Calculated properties

3-atom In nanocluster on the CH3-capped Si(111) surface, one CH3 per top Si atom, adsorbed without reacting with the surface by r²SCAN+rVV10 (remark: this method missed its lab check) => energy difference between heaped or upright and flat-lying structures (former minus latter) 0.04 eV
Ta_5 adsorbed on pristine rutile TiO2(110), adsorbed without reacting with the surface by rev-vdW-DF2 (remark: the same calculation in r2SCAN+rVV10 missed its lab check; rests on an intact structure that is metastable against reacting with the surface; depends on the slab's thickness) => energy difference between heaped or upright and flat-lying structures (former minus latter) -1.55 eV